Simulation summary

- hexagonal La2O3 (P-3m1, No. 164), N-Ge pair (NO–GeLa), charge +1, spin 1/2, on the O site with 4 La at a mean 2.39 Å, about C1 symmetry, nucleus: La with 6 O at 2.33 to 2.64 Å and 1 N at 3.26 Å, 3.26 Å from the atom with the most spin: DD-PBE0 on HSE06 geometries (remark: this charge is never the stable one; the isotropic part lacks core polarization) A_iso(¹³⁹La) -5.71 MHz, anisotropic HF constant b of ¹³⁹La (defined by A∥ = a + 2b) 0.88 MHz